Simulation summary

According to DFT-PBEsol, ordered Si1.5Ge0.5C (space group Cmc21) (+1% [100] uniaxial strain) has a computed E_g of 0.88 eV. According to DFT-r2SCAN, Ca6Mg2CN (space group P4/mmm) (at 1 GPa) has a N(E) within ~0.2 eV of E_F of 0.830 states/eV per atom. At the MACE-MPA-0 (machine-learned potential) level, Zn2Cd2S3Se (space group P4/mmm) shows an elastic stiffness c44 of 34.48 GPa, a Hill-averaged Poisson ratio of 0.308, an aggregate compressional wave velocity V_P of 4.619 km/s, a transverse sound velocity v_t of the polycrystalline aggregate of 2.435 km/s and a θ_D from elastic constants of 300.5 K. At the DFT-HSE06 level, La8Sb3As2S3 (space group C2/m) (-1% [001] uniaxial strain) shows a computed E_g of 0.00 eV. At the r2SCAN+D3(BJ) level, C10H9IN2O (space group P-1) shows an orientationally averaged effective hole mass (harmonic average) of 2.969 m₀. According to DFT-r2SCAN, Ni8Al2P (space group Immm) (-1.2% [100] uniaxial strain) has a N(E) within ~0.4 eV of E_F of 0.679 states/eV per atom, a total energy per atom referenced to zero strain of 1.531 meV/atom and a tension-positive uniaxial stress of -3.508 GPa. According to DFT-HSE06, Hg2Zn5S7 (space group I-4m2) has an a of 3.916 angstrom, a lattice parameter c of 39.34 angstrom, a mass density of 5.244 g/cm³, a mean NN distance of 2.398 angstrom, a minimum first-shell coordination distance d_min of S of 2.356 angstrom and a maximum first-shell bond length around sulfur of 2.541 angstrom. At the vdW-DF-C09 level, Pt3Ir2CuAl6 (space group Cmmm) (at the lattice parameters of Pt3Ni2CuAl6) shows a computed E_g of 0.00 eV.